First-principles data

Task: estimate the PBEsol ΔSCF on r2SCAN+rVV10 geometries result for a surface Ru atom (bonded to O and 9 Ru, and to Cl of the adsorbate; 1.1 Å below the adsorbate-free surface's top heavy atom; one of 4 alike) beside reacted SiMeCl3 (split into CH3ClSi (on O and Ru) and 2 × Cl (on Ru)) on Ru(0001), with a quarter layer of O in hcp hollows (2×2) (coverage 0.99 per nm²) (remark: its lab check passed, but had no case like this; other products may be lower).
Answer: BE(Ru 3d5/2) relative to the Fermi edge with single-line experimental calibration 280.10 eV and Ru 3d5/2 core-level shift with respect to the substrate line 0.11 eV

Task: estimate the RPBE ΔSCF on r2SCAN+rVV10 geometries result for a surface Ru atom (bonded to 6 Al and 4 Ru, and to 2 C of the adsorbate; 0.1 Å above the adsorbate-free surface's top heavy atom; one of 2 alike) beside intact adsorbed Pt(MeCp)Me3 on bare RuAl(110) (coverage 1.00 per nm²) (remark: its lab check passed, but had no case like this; partly dissociated, with a bond stretched by over 18%; its calibration, in a metal, may not carry over; at best metastable, as a reacted form is lower).
Answer: BE(Ru 3d5/2) relative to the Fermi edge with single-line experimental calibration 278.90 eV